First-principles data

transition-state theory on r²SCAN+rVV10 predicts that MoF6 adsorbed on a full inhibitor layer of bis(dimethylamino)dimethylsilane (bound by SiMe2(NMe2)2 → SiC4H12N* + C2H6N*; 1.1 per nm²), less one molecule per cell, on bare (100) face of TiN (simulation cell cross-section 1.78 nm²) (remark: not checked against measurements; with estimated vibrations) has an Arrhenius activation energy for molecular desorption (400 °C) of 5.79 eV, a log10 of the pre-exponential factor for molecular desorption in s⁻¹ at 400 °C of 17.8, a log10 k_des (k_des in s⁻¹) for desorption of the intact molecule at 250 °C of -38.0, a log10 k_des (k_des in s⁻¹) for desorption of the intact molecule at 400 °C of -25.5 and a log10 k_des (k_des in s⁻¹) for desorption of the intact molecule at 550 °C of -17.7.
transition-state theory on rev-vdW-DF2//r²SCAN+rVV10 predicts that bis(cyclopentadienyl)ruthenium adsorbed on a full inhibitor layer of bis(dimethylamino)dimethylsilane (bound by SiMe2(NMe2)2 → SiC6H17N2* + ½ H2; 1.9 per nm²) on pristine Ru(0001) (simulation cell cross-section 1.57 nm²) (remark: not checked against measurements; with estimated vibrations) has an Arrhenius activation energy for molecular desorption (250 °C) of 0.55 eV, a log10 k_des (k_des in s⁻¹) for desorption of the intact molecule at 150 °C of 9.7, a log10 k_des (k_des in s⁻¹) for desorption of the intact molecule at 250 °C of 11.0 and a log10 k_des (k_des in s⁻¹) for desorption of the intact molecule at 350 °C of 11.9.